First-principles data

Within vdW-DF, BaIr2Ga9 (space group P6/mmm) is found to have an electronic DOS in a window of about ±0.4 eV centered on the Fermi energy of 0.212 states/eV per atom.

Within r2SCAN+D3(BJ)-ATM, a neutral Va(Zn) center (next to 12 Zn) in RhZn7 (space group Fm-3m) (32-atom cell, Rh-rich) is found to have an energy of formation of -0.1 eV.

Sc8As4SbPSe2 (space group C2/m) was studied in PET-MAD-S 1.6 (machine-learned potential), where its bulk elastic modulus equals 82 GPa.

Within PET-OMat-S (machine-learned potential), a (010)-oriented surface of ZrTiSi4 (space group P-1) (15.1 Å film) is found to have a γ_surf of 1.5 J/m2.

Within LDA, S substituting for N (next to 1 B) in La2YNi2B2N3 (space group I4/mmm) (1 in 15) (remark: doubtful: it includes the strain energy of another functional's geometry) is found to have a substitutional energy of 1.6 eV.

A Cl(S) center in Al2SSe2 (space group I4_1md) (1 in 6) was studied in r2SCAN+rVV10, where its substitutional energy equals 1.5 eV.

Within PBEsol, NaAlSe2 (space group I-42d) is found to have an electron effective mass m* of 0.22 m0.

A (010) thin film of TaW3 (about 9 Å thick ({110} on the underlying cubic axes), with Nb for the outermost Ta) was studied in r2SCAN, where its electronic DOS in a window of about ±0.2 eV centered on the Fermi energy equals 0.619 states/eV per atom.

P substituting for O (site 4 of 10) in BaTa6O16 (space group Amm2) (1 in 32) was studied in HSE06, where its calculated maximum bandgap in the neighbourhood of the Fermi energy equals 1.919 eV, its calculated occupied-unoccupied gap equals 1.919 eV, its total spin magnetic moment of the cell equals 1 μ_B and its maximum spin magnetic moment on a single atom equals 0.491 μ_B.

Within r2SCAN, Au4AgZn2Al (space group R-3m) is found to have an electronic DOS in a window of about ±0.4 eV centered on the Fermi energy of 0.253 states/eV per atom.

Within SevenNet-l3i5 (machine-learned potential), In4GaAsSb4 (space group I-4m2) is found to have a formation energy of -0.1 eV per atom.

Within HSE06, the (001) surface of Sc3GeTe2 (space group Fddd) (12.0 Å film) (remark: doubtful: it includes the strain energy of another functional's geometry) is found to have a γ_surf of 1.4 J/m2.

When undoped SiC (21R, R3m) is measured, the band gap is 2.86 eV (exciton energy gap, at 4.2 or 6 K). Within r2SCAN+rVV10, a Mg(Si) center (site 3 of 7) in 21R-carborundum (3.57% Mg) is found to have a calculated maximum bandgap in the neighbourhood of the Fermi energy of 0.742 eV and a calculated occupied-unoccupied gap of 0.096 eV.

CrTe2I (space group C2/m) was studied in LDA, where its maximum spin magnetic moment on a single atom equals 3.483 μ_B.

Within BLYP, BaCu2O3 (space group P2/m) is found to have a V/N of 16 Å^3/atom.

Ta3TiMn8Al4 (space group Pm-3m) was studied in SevenNet-0 (machine-learned potential), where its transverse sound velocity vt of the polycrystalline aggregate equals 2.927 km s⁻¹ and its θD^el equals 411.5 K.